Computed values

At the PBEsol level, Cu1 Ir1 Pd1 Ti1 (F-43m) shows a N(E) within ~0.2 eV of E_F of 0.324 states/eV per atom, a ⟨v_F⟩ of 3.917 10⁵ m/s, an elastic stiffness coefficient c11 of 219.2 GPa, an elastic stiffness coefficient c12 of 222.4 GPa and an elastic stiffness coefficient c44 of 120.9 GPa.
At the HSE12s level, B2 Cr1 V1 (Amm2) shows a N(E) within ~0.2 eV of E_F of 0.319 states/eV per atom and a ⟨v_F⟩ of 5.087 10⁵ m/s.
According to PBEsol+SOC, Al2 Ga1 Y1 (P4/mmm) has a N(E) within ~0.2 eV of E_F of 0.400 states/eV per atom.
At the r2SCAN level, Bi1 S2 Ti1 (P-6m2) (+1.8% [11-20]/[0001] shear strain) shows a N(E) within ~0.2 eV of E_F of 0.279 states/eV per atom, a spin polarisation in the vicinity of the Fermi level of 4.24 %, a maximum local spin moment of 0.695 Bohr magnetons, an elastic strain energy of 0.168 meV atom⁻¹ and a shearing stress of 0.137 GPa.
According to PBEsol, Ag4Zn2Al (I4/mmm) has a N(E) within ~0.2 eV of E_F of 0.281 states/eV per atom, a Voigt–Reuss–Hill shear modulus of 30.76 GPa, a Hill-averaged Young's modulus of 83.78 GPa, an elastic stiffness coefficient c11 of 155.6 GPa, an elastic stiffness coefficient c12 of 60.75 GPa and an elastic stiffness coefficient c13 of 91.76 GPa.
At the r2SCAN level, Ti4Ru3Al (P4/mmm) shows a N(E) within ~0.2 eV of E_F of 0.616 states/eV per atom.
According to r2SCAN, La1 Si4 Sr1 (I-4m2) has a N(E) within ~0.2 eV of E_F of 0.295 states/eV per atom, an unscreened plasma energy averaged over polarisation directions of 4.087 eV, a ħω_p,ab of 4.633 eV, a bare c-axis plasma frequency ω_p,c of 2.680 eV, a direction-averaged ρλ of 21.61 10⁻¹⁶ Ω m² and a ρ_0λ within the basal plane of 18.03 10⁻¹⁶ Ω m².
At the PBEsol level, N2 Te1 Zr2 (P6_3/mmc) (10 GPa) shows a N(E) within ~0.2 eV of E_F of 0.098 states/eV per atom.